First-principles data

LaPt3 (R-3m) was studied in r2SCAN, where its real relative permittivity (n² − k²) at 633 nm equals -2.2 and its imaginary dielectric function ε2(633 nm) equals 26.
Within r2SCAN, CuMn2S4 (Fd-3m) is found to have a real relative permittivity (n² − k²) at 633 nm of 1.4 and an imaginary dielectric function ε2(633 nm) of 11.
Within r2SCAN, Zr5InBi3 (P63/mcm) is found to have a real relative permittivity (n² − k²) at 633 nm of -1.8 and an imaginary dielectric function ε2(633 nm) of 20.
Pt3Cu4 (R3) was studied in r2SCAN, where its real relative permittivity (n² − k²) at 633 nm equals -9.3 and its imaginary dielectric function ε2(633 nm) equals 23.
Within r2SCAN, Ag3Au3Zn2 (Cmcm) is found to have a real relative permittivity (n² − k²) at 633 nm of -20 and an imaginary dielectric function ε2(633 nm) of 8.3.
Within r2SCAN, LaCu2InSi (P4/nmm) is found to have a real relative permittivity (n² − k²) at 633 nm of 2.0 and an imaginary dielectric function ε2(633 nm) of 16.
Within r2SCAN, SrPt2Zn3 (P6/mmm) is found to have a real relative permittivity (n² − k²) at 633 nm of -10 and an imaginary dielectric function ε2(633 nm) of 9.8.
Within r2SCAN, HfNiSi2 (Immm) is found to have a real relative permittivity (n² − k²) at 633 nm of 6.6 and an imaginary dielectric function ε2(633 nm) of 18.
BaIn4Ga2 (Cmmm) was studied in r2SCAN, where its real relative permittivity (n² − k²) at 633 nm equals -18 and its imaginary dielectric function ε2(633 nm) equals 26.
Nb9PdAs7 (P-6) was studied in r2SCAN, where its real relative permittivity (n² − k²) at 633 nm equals 1.8 and its imaginary dielectric function ε2(633 nm) equals 21.
Y2NiIn2Sn4 (Cmmm) was studied in r2SCAN, where its real relative permittivity (n² − k²) at 633 nm equals -2.5 and its imaginary dielectric function ε2(633 nm) equals 20.
Within r2SCAN, ScZrFeCo (P4mm) is found to have a real relative permittivity (n² − k²) at 633 nm of 0.81 and an imaginary dielectric function ε2(633 nm) of 21.